DFT results

ordered BaIn₀.₈Ga₀.₂ (P4/mmm) was studied in r2SCAN, where its Ba–Ga nearest-neighbor distance equals 3.60 angstrom and its Ba–In nearest-neighbor distance equals 3.70 angstrom.
RbV₂WO₈ (C2/m) was studied in r²SCAN+U, where its V–O nearest-neighbor distance equals 1.61 angstrom, its W–O nearest-neighbor distance equals 1.93 angstrom and its Rb–O nearest-neighbor distance equals 3.01 angstrom.
Within r2SCAN, Ti₃V₂Zn (P4/mmm) is found to have a Ti–Zn nearest-neighbor distance of 2.73 angstrom and a Ti–V nearest-neighbor distance of 2.75 angstrom.
Ni5Ag3 (Cmmm) was studied in r2SCAN, where its nearest-neighbour spacing d(Ni–Ni) equals 2.56 angstrom and its Ni–Ag nearest-neighbor distance equals 2.57 angstrom.
Within r2SCAN, Sr₃CuZn₃ (C2/m) is found to have a Cu–Zn nearest-neighbor distance of 2.53 angstrom, a nearest-neighbour spacing d(Zn–Zn) of 2.67 angstrom and a Sr–Zn nearest-neighbor distance of 3.19 angstrom.
Within r2SCAN, Cr₂CoNi₃ (P2/c) is found to have a Cr–Co nearest-neighbor distance of 2.47 angstrom, a Cr–Ni nearest-neighbor distance of 2.47 angstrom and a nearest-neighbour spacing d(Ni–Ni) of 2.48 angstrom.
Within r2SCAN, Sc4PdCu2Ga (R-3m) is found to have a Sc–Cu nearest-neighbor distance of 2.81 angstrom, a Sc–Pd nearest-neighbor distance of 2.81 angstrom and a Sc–Ga nearest-neighbor distance of 2.85 angstrom.
Ba2YbCu3O7 (Pmmm) was studied in r2SCAN, where its Cu–O nearest-neighbor distance equals 1.85 angstrom, its Yb–O nearest-neighbor distance equals 2.36 angstrom and its Ba–O nearest-neighbor distance equals 2.72 angstrom.
Within r2SCAN, Ag8Cr3O12I2 (P63/m) is found to have a Cr–O nearest-neighbor distance of 1.63 angstrom, an Ag–O nearest-neighbor distance of 2.38 angstrom and an Ag–I nearest-neighbor distance of 2.80 angstrom.
Within r²SCAN+rVV10, C₁₉H₁₂CoN₄O₄ (Cc) is found to have a N–H nearest-neighbor distance of 1.03 angstrom, a C–H nearest-neighbor distance of 1.08 angstrom, a C–O nearest-neighbor distance of 1.25 angstrom, a C–N nearest-neighbor distance of 1.33 angstrom, a nearest-neighbour spacing d(C–C) of 1.38 angstrom and a Co–O nearest-neighbor distance of 2.03 angstrom.
Within r2SCAN, PdRh₂Se₄ (Fd3̄m) is found to have a Pd–Se nearest-neighbor distance of 2.46 angstrom and a Rh–Se nearest-neighbor distance of 2.49 angstrom.
KNpS₃ (Pm3̄m) was studied in r²SCAN+rVV10, where its Np–S nearest-neighbor distance equals 2.58 angstrom and its K–S nearest-neighbor distance equals 3.64 angstrom.
La₄RhAsTe₂ (P2/m) was studied in r²SCAN+rVV10, where its La–Rh nearest-neighbor distance equals 2.81 angstrom, its La–As nearest-neighbor distance equals 3.00 angstrom and its La–Te nearest-neighbor distance equals 3.24 angstrom.
Within r²SCAN+rVV10, NbI₂F₂ (Immm) is found to have a Nb–F nearest-neighbor distance of 1.88 angstrom and a Nb–I nearest-neighbor distance of 2.76 angstrom.
C₁₅H₁₇NO₂S (P2₁) was studied in r²SCAN+rVV10, where its H–N nearest-neighbor distance equals 1.02 angstrom, its C–H nearest-neighbor distance equals 1.08 angstrom, its nearest-neighbour spacing d(C–C) equals 1.39 angstrom and its O–S nearest-neighbor distance equals 1.44 angstrom.
Within r²SCAN+U, CaBiPuO₆ (P3̄1c) is found to have a Pu–O nearest-neighbor distance of 2.01 angstrom, a Bi–O nearest-neighbor distance of 2.34 angstrom and a Ca–O nearest-neighbor distance of 2.42 angstrom.
Pd6AuAl2 (Fmmm) was studied in r2SCAN, where its Pd–Al nearest-neighbor distance equals 2.61 angstrom and its Pd–Au nearest-neighbor distance equals 2.69 angstrom.
Ni₅Al (P6̄2m) was studied in r2SCAN, where its nearest-neighbour spacing d(Ni–Ni) equals 2.46 angstrom and its Ni–Al nearest-neighbor distance equals 2.49 angstrom.
SrCuRuO₆ (C2) was studied in r²SCAN+U, where its Ru–O nearest-neighbor distance equals 1.75 angstrom, its Cu–O nearest-neighbor distance equals 1.80 angstrom and its Sr–O nearest-neighbor distance equals 2.47 angstrom.
Within r2SCAN, Na₅GaPb₂ (P2₁/m) is found to have a Ga–Pb nearest-neighbor distance of 2.59 angstrom and a Na–Pb nearest-neighbor distance of 3.08 angstrom.
Within r2SCAN, Ba₂PdAgAl₆ (R3̄m) is found to have a Pd–Al nearest-neighbor distance of 2.47 angstrom, an Ag–Al nearest-neighbor distance of 2.71 angstrom and a Ba–Al nearest-neighbor distance of 3.59 angstrom.
Within r2SCAN, Sc₃Pt₄Ga₄ (Immm) is found to have a Pt–Ga nearest-neighbor distance of 2.51 angstrom and a Sc–Pt nearest-neighbor distance of 2.86 angstrom.
Rb₂Mo₃As₃ (P6̄m2) was studied in r²SCAN+rVV10, where its Mo–As nearest-neighbor distance equals 2.62 angstrom and its Rb–As nearest-neighbor distance equals 3.39 angstrom.
LaGe₃N₅ (P2₁2₁2₁) was studied in r2SCAN, where its Ge–N nearest-neighbor distance equals 1.79 angstrom and its La–N nearest-neighbor distance equals 2.45 angstrom.
Y₈CAs₄S₃ (R3̄m) was studied in r2SCAN, where its Y–C nearest-neighbor distance equals 2.65 angstrom, its Y–As nearest-neighbor distance equals 2.82 angstrom and its Y–S nearest-neighbor distance equals 2.82 angstrom.
Na₃LiHf₂Se₆ (C2/m) was studied in r2SCAN, where its Hf–Se nearest-neighbor distance equals 2.68 angstrom, its Li–Se nearest-neighbor distance equals 2.81 angstrom and its Na–Se nearest-neighbor distance equals 2.90 angstrom.
Within r2SCAN, Y₄Ag₂AuAl (R3̄m) is found to have an Y–Ag nearest-neighbor distance of 3.04 angstrom, an Y–Au nearest-neighbor distance of 3.06 angstrom and an Y–Al nearest-neighbor distance of 3.16 angstrom.
Within r2SCAN, Ba6InAl (I4/mmm) is found to have a Ba–Al nearest-neighbor distance of 3.61 angstrom, a Ba–In nearest-neighbor distance of 3.61 angstrom and a nearest-neighbour spacing d(Ba–Ba) of 3.91 angstrom.
Within r2SCAN, Sc₅Ni₂Bi (I4/mcm) is found to have a Sc–Ni nearest-neighbor distance of 2.66 angstrom and a Sc–Bi nearest-neighbor distance of 3.13 angstrom.
Na₂In₂SnSe₆ (C2/m) was studied in r²SCAN+rVV10, where its Sn–Se nearest-neighbor distance equals 2.68 angstrom, its In–Se nearest-neighbor distance equals 2.74 angstrom and its Na–Se nearest-neighbor distance equals 2.97 angstrom.
Within r2SCAN, ZrTi5Zn4 (P4/mmm) is found to have a Ti–Zn nearest-neighbor distance of 2.70 angstrom and a Zr–Ti nearest-neighbor distance of 3.02 angstrom.
Within r²SCAN+U, Ca₂CoPoO₆ (P2₁/c) is found to have a Po–O nearest-neighbor distance of 2.06 angstrom, a Co–O nearest-neighbor distance of 2.09 angstrom and a Ca–O nearest-neighbor distance of 2.33 angstrom.